First-principles data

Formula & Case & Functional & Remark & Result \\
\hline
HCOOH* → COOH* + H* on Ru(0001) with 1.3 hfac ligands per nm² preadsorbed & 1.59 nm² cell, hfac: hexafluoroacetylacetonate & r2SCAN+rVV10//rev-vdW-DF2 & the same calculation in rev-vdW-DF2 missed its lab check on clean surfaces' barriers; an adsorbed state may be short-lived & activation barrier from the adsorbed reactant 0.25 eV \\
surface reaction Ir(CH$_{2}$CHCH$_{2}$)(CO)$_{3}$_ads → Ir(CH$_{2}$CHCH)(CO)$_{3}$_ads + H_ads on Ir(111) with 5.6 × 10¹⁴ cm⁻² of preadsorbed CO & 1.61 nm² cell & optB88-vdW//rev-vdW-DF2 & the same calculation in rev-vdW-DF2 missed its lab check on clean surfaces' barriers; a bond is so stretched that an adsorbate may be little more than its pieces; a ligand is bound by another atom than usual; an adsorbed state may be short-lived; the barrier may be far too high, as the path may not begin at the reactant's lowest pose & activation barrier from the adsorbed reactant 0.98 eV \\
the reaction Rh(CH2CHCHCH2)(Cp)* → Rh(cyclo[CCHCHCHCH])(CH2CHCHCH2)* + H* on Rh(211) precovered with 11.2 H per nm² & 1.78 nm² cell & rev-vdW-DF2 & this method missed its lab check on clean surfaces' barriers & activation barrier from the adsorbed reactant 0.52 eV; energy of the transition state relative to the gas-phase reactant -2.32 eV \\
the reaction MoI4* → MoI3* + I* on Mo(110) precovered with 7.1 CH3 per nm² & 1.12 nm² cell & rev-vdW-DF2 & this method missed its lab check on clean surfaces' barriers; the layer rearranges into a higher form than its reference, and a lower one may exist; an adsorbed state may be short-lived & activation barrier from the adsorbed reactant 0.54 eV \\
the reaction SiClI3* → SiI3* + Cl* on Co/Si-terminated CoSi2(110) & - & RPBE//rev-vdW-DF2 & a lower path, on which other bonds change too, may exist; the reactant is unbound in this method, so this means little & activation barrier from the adsorbed reactant 0.48 eV \\